Task: estimate the HSE06 on r²SCAN geometries result for an O atom (bonded to 4 In; to 3 In without the defect; 2.67 Å from the defect) at an O vacancy holding two H (charge 0; as two H on metals; the missing O was bonded to 4 In; nearest metals In at 2.1 Å, In at 2.2 Å, In at 2.3 Å, In at 2.3 Å and In at 3.4 Å) in amorphous In-Ga-Zn oxide (In:Ga:Zn = 10:1:1) (remark: such values missed their lab check; a learned potential made the glass).
Answer: oxygen-17 quadrupolar coupling C_Q 2.95 MHz

Q: What does harmonic transition-state theory on rev-vdW-DF2 give for CH2NH2* → CH2NH* + H* on the Al-terminated Al3Ta(110) surface (remark: this method missed its lab check on barriers)?
A: The log10(kf/s⁻¹) at 200 °C is 3.2, the log10(kf/s⁻¹) at 300 °C is 4.9, the log10(kf/s⁻¹) at 400 °C is 6.1 and the log10 of the reverse rate constant in s⁻¹ at 300 °C, per site at unit coverages is 9.0.

Q: What does TASK give for oxygen-vacancy–hydrogen complex near the interface of an amorphous HfO2 film on amorphous InGaZn4O7 (a-HfO2 side of interface 1, d = 1.0 Å) (remark: one site in one model; the passivant doesn't stay bonded at the defect; includes a wider rearrangement of the stack; its depth differs with its charge; the same calculation in HSE06 missed its lab check)?
A: The E(+3/+1) − EV, with EV of amorphous InGaZn4O7 is 1.97 eV.

Q: What does DD-RSH-CAM give for Re on Zn's site in wurtzite ZnO (P63mc)?
A: The zero-phonon energy for hole capture at a centre of charge +2 is 2.87 eV, the relaxation energy E_rel (hole capture, initial charge +2) is 0.86 eV, the mean phonon energy ħω for hole capture at q = +2 is 73 meV, the lower bound on the Huang–Rhys factor S for hole capture in charge state +2 is 11.7, the classical hole capture barrier from the configuration coordinate diagram (initial charge +2) is 1.19 eV and the emission peak energy for radiative hole capture in charge state +2 is 2.02 eV.